{"compound": "α-quartz SiO2(0001) with 9.7 geminal silanols per nm²", "system": "reaction O-H* + SiMe3(NMe2) → O-SiMe3* + HNMe2 (first ligand exchange), 1.44 nm² cell", "method": "r2SCAN+rVV10", "remark": "this method missed its lab check on barriers", "surface reaction barrier from the adsorbed reactant, E_act [eV]": 0.40, "E_TS relative to separated reactants [eV]": -0.39, "reverse reaction barrier relative to the adsorbed product state [eV]": 0.81, "overall kinetic barrier for reaction and desorption (largest cumulative climb between any state and a later one) [eV]": 0.40}
{"compound": "clean ruthenium (0001) surface", "system": "reaction MoOF4 → MoOF3* + F*, 1.01 nm² supercell", "method": "RPBE//r2SCAN+rVV10", "remark": "r2SCAN+rVV10 missed its lab check on barriers; a higher saddle may lie on the way; the adsorbed molecule has a nearly broken bond", "E_TS − E_IS, with the adsorbed state as initial state (IS) [eV]": 0.16}
{"compound": "otherwise hydrogen-covered silicon (001)-(2×1) surface", "system": "reaction SbH3(g) → SbH2* + H* (dissociative adsorption) at the two atoms of one dimer (bare Ge and bare Ge), 2.36 nm² surface cell", "method": "HSE06-D3(BJ)//r2SCAN+rVV10", "remark": "r2SCAN+rVV10 missed its lab check on barriers", "surface reaction barrier from the adsorbed reactant, E_act [eV]": 0.61, "E_TS relative to separated reactants [eV]": -0.38, "barrier for the reverse reaction [eV]": 2.00}
{"compound": "clean copper (111) surface", "system": "reaction BuSH → SH* + C4H9* (BuSH = butanethiol), 0.88 nm² supercell", "method": "r2SCAN+rVV10", "remark": "this method missed its lab check on barriers", "E_TS − E_IS, with the adsorbed state as initial state (IS) [eV]": 0.98, "E_TS relative to the separated reactants [eV]": -0.16}
{"compound": "OH-terminated amorphous Al2O3 (7.2 OH nm⁻²)", "system": "reaction OH* + PhSH → SPh* + H2O (PhSH = benzenethiol), 1.11 nm² supercell", "method": "rev-vdW-DF2//r2SCAN+rVV10", "remark": "r2SCAN+rVV10 missed its lab check on barriers; a lower path may exist; one patch of a glass that a learned potential made; the slab has a lower form", "E_TS − E_IS, with the adsorbed state as initial state (IS) [eV]": 0.79, "E_TS relative to the separated reactants [eV]": -0.19}
{"compound": "silicon (100)-(2×1) with a single hydrogen on each dimer atom", "system": "etch step (*Si)2(*SiH)SiF + HF(g) → (*Si)(*SiH)SiF2 + *SiH (HF breaking the Si-Si back bond), 1.18 nm² surface cell", "method": "HSE06-D3(BJ)//r2SCAN+rVV10", "remark": "r2SCAN+rVV10 missed its lab check on barriers", "forward activation barrier starting from the adsorbed reactant [eV]": 1.72, "transition state energy with respect to the separated reactants [eV]": 1.39, "reverse activation barrier, E_a,rev [eV]": 2.04}
{"compound": "otherwise H-covered InN(0001)-(2×2) N-adatom surface", "system": "reaction NH2* + H* → NH3(g) (recombinative desorption) at an adatom and the nearest rest atom (N-H and In-NH2), 1.30 nm² surface cell", "method": "HSE06-D3(BJ)//r2SCAN+rVV10", "remark": "r2SCAN+rVV10 missed its lab check on barriers", "E_a [eV]": 1.98, "reverse reaction barrier relative to the adsorbed product state [eV]": 0.30}
{"compound": "4H-SiC(0001) surface with each topmost Si atom terminated by one H atom", "system": "etch step (*C)3SiH + CF3(g) → (*C)3Si• + CHF3(g) (CF3• taking H), 0.98 nm² surface cell", "method": "HSE06-D3(BJ)//r2SCAN+rVV10 with a ωB97M-V cluster correction", "remark": "r2SCAN+rVV10 missed its lab check on barriers; on the hexagonally stacked one of this polytype's two terraces; semilocal DFT tends to lower or remove radicals' barriers", "E(TS) − E(adsorbed reactants) [eV]": 0.24, "TS energy relative to isolated reactants [eV]": 0.09, "activation energy of the reverse reaction starting from the adsorbed products [eV]": 0.87, "overall barrier height (greatest energy of any state above any preceding one, desorption steps included) [eV]": 0.24}
{"compound": "amorphous Al2SiO5 network", "system": "reaction Si-O + H2O → Si-OH + H-O of one molecule with one Si-O bond, at one Si–O–Al linkage of 113° chosen for a low-energy product, scissile bond 1.61 Å, 4 O around the attacked Si, 1 Si and 1 Al around the leaving O", "method": "rev-vdW-DF2 on r2SCAN+rVV10 geometries", "remark": "barely checked against measurements; a learned potential made the glass; other bonds change too; probably about 0.2 eV too low, to judge by coupled cluster on molecules; the search is unsure in glasses with a metal; the highest of 2 saddles; includes the molecule's move from another atom, where it may react more easily; a higher saddle may lie on the way", "ΔE‡ relative to the molecule's lowest minimum beside the bond [eV]": 1.89}
{"compound": "(0001) surface of β-Si3N4 covered by 6.0 NH2 and 6.0 NH per nm²", "system": "reaction N-Hf(C5H5)(NMe2)2* + NH3 + NH3 → N-Hf(C5H5)(NH2)(NMe2)* + HNMe2 + NH3 (co-reactant's ligand exchange; following N-H* + HfCp(NMe2)3 → N-Hf(C5H5)(NMe2)2* + HNMe2; the grafted Hf is bonded to one NH of the surface), 1.50 nm² surface cell", "method": "HSE06-D3(BJ)//r2SCAN+rVV10", "remark": "r2SCAN+rVV10 missed its lab check on barriers", "surface reaction barrier from the adsorbed reactant, E_act [eV]": 0.98, "E_TS relative to separated reactants [eV]": 0.21, "reverse reaction barrier relative to the adsorbed product state [eV]": 0.50}
{"compound": "hydroxylated monoclinic HfO2(001), with 7.6 bridging OH per nm²", "system": "reaction O-H* + ZrCp(NMe2)3 → O-Zr(C5H5)(NMe2)2* + HNMe2 (first ligand exchange), 1.06 nm² cell", "method": "rev-vdW-DF2//r2SCAN+rVV10", "remark": "r2SCAN+rVV10 missed its lab check on barriers; a lower path may exist; crowded by its periodic images", "surface reaction barrier from the adsorbed reactant, E_act [eV]": 0.11, "E_TS relative to separated reactants [eV]": -0.79, "reverse reaction barrier relative to the adsorbed product state [eV]": 0.59}
{"compound": "hydroxylated monoclinic ZrO2(-111), with 4.5 bridging OH per nm², carrying the product of Mo(CO)6 → Mo(CO)5* + CO", "system": "reaction Mo(CO)5* + H2 → Mo(CO)5(H2) (which leaves the surface), 1.33 nm² supercell", "method": "ωB97M-V//r2SCAN+rVV10", "remark": "not checked against measurements", "E_TS − E_IS, with the adsorbed state as initial state (IS) [eV]": 0.97, "E_TS relative to the separated reactants [eV]": 0.74, "reaction energy from the separated reactants to the adsorbed products [eV]": 0.33, "reaction energy to the fully separated products, referenced to the separated reactants [eV]": 1.03, "byproduct desorption energy, E_des [eV]": 0.70}
{"compound": "clean molybdenum (110) surface", "system": "reaction C2H3O* + H2 → C2H4O + H* at a full inhibitor layer of acetic acid (bound by AcOH → C2H3O* + O* + ½ H2; 3.9 per nm²), 1.54 nm² supercell", "method": "RPBE//r2SCAN+rVV10", "remark": "r2SCAN+rVV10 missed its lab check on layers' densities and losses", "E_TS − E_IS, with the adsorbed state as initial state (IS) [eV]": 0.66, "E_TS relative to the separated reactants [eV]": 0.70, "reaction energy from the separated reactants to the adsorbed products [eV]": -0.06, "reaction energy to the fully separated products, referenced to the separated reactants [eV]": -0.01, "reaction energy from the separated reactants to the separated products, with the surface annealed [eV]": -0.14, "byproduct desorption energy, E_des [eV]": 0.05}
{"compound": "W(110) with its terrace covered by 3.5 Cl per nm²", "system": "etch step *WOCl2 + *Cl → WOCl3(g) (the W is an adatom, and takes Cl from the terrace), 1.13 nm² surface cell", "method": "RPBE//r2SCAN+rVV10", "remark": "not checked against measurements; a higher saddle may lie on the way", "E_a [eV]": 0.66}
{"compound": "Cu native-oxide surrogate, Cu2O(100) with 5.6 bridging OH per square nanometer", "system": "reaction O-H* + HfCp(OMe)3 → O-Hf(C5H5)(OMe)2* + MeOH (HfCp(OMe)3 = (cyclopentadienyl)trimethoxohafnium), 1.43 nm² supercell", "method": "r2SCAN+rVV10", "remark": "this method missed its lab check on barriers", "E_TS − E_IS, with the adsorbed state as initial state (IS) [eV]": 0.25, "E_TS relative to the separated reactants [eV]": -1.13}
{"compound": "otherwise clean Si0.75Ge0.25(001)-(2×1) coherently strained to Si (−1.0% strain)", "system": "reaction Cl* + H* → HCl(g) (recombinative desorption) at the two atoms of one dimer (Ge-Cl and Ge-H), 2.36 nm² surface cell", "method": "HSE06-D3(BJ)//r2SCAN+rVV10", "remark": "r2SCAN+rVV10 missed its lab check on barriers; one random arrangement of the alloy", "E_a [eV]": 1.66, "reverse reaction barrier relative to the adsorbed product state [eV]": 0.11, "overall kinetic barrier for reaction and desorption (largest cumulative climb between any state and a later one) [eV]": 1.89}